First-principles data

Si-I, Nb on a lattice site (NbSi), lowest-energy structure taken separately for each charge
functional: HSE06 hybrid DFT
defect relaxation volume in charge state -1 at EF = E_VBM: 9.9 Å3
relaxation volume for q = -1, EF at the CBM: 12.8 Å3
biaxial strain coefficient of the formation energy ((001) plane, tensile strain positive) in charge state -1, Fermi energy at the valence-band maximum: -76 meV/%
strain derivative of the defect formation energy under uniaxial tension along [110], charge state -1, Fermi level at the VBM: -36 meV/%

4H-SiC (space group P6₃mc, No. 186), Au at the Si position (AuSi), lowest-energy structure taken separately for each charge
functional: r2SCAN meta-GGA
remark: not checked against measurements
defect relaxation volume in charge state -1 at EF = E_VBM: 9.5 Å3
relaxation volume for q = -1, EF at the CBM: 9.2 Å3
biaxial strain coefficient of the formation energy ((001) plane, tensile strain positive) in charge state -1, Fermi energy at the valence-band maximum: -138 meV/%
strain derivative of the defect formation energy under uniaxial tension along [100], charge state -1, Fermi level at the VBM: -55 meV/%

m-HfO₂, Mn at the Hf position (MnHf), lowest-energy structure taken separately for each charge
functional: DD-r2SCAN
remark: not checked against measurements
defect relaxation volume in charge state -2 at EF = E_VBM: 5.6 Å3
relaxation volume for q = -2, EF at the CBM: 3.1 Å3

alpha-Al2O3 (space group R-3c), Mg on Al's site next to interstitial H, in its lowest form at each charge
functional: HSE06 hybrid DFT
remark: not checked against measurements
relaxation volume in charge state 0: 6.3 Å3
slope of the defect formation energy versus biaxial strain in the (001) plane (tensile positive) for charge state 0: -163 meV/%
dE_f/dε for uniaxial stress ∥ [100] (ε > 0 in tension, q = 0, min. over orientations): -91 meV/%
dE_f/dε for uniaxial stress ∥ [100] (ε > 0 in tension, q = 0, max. over orientations): -36 meV/%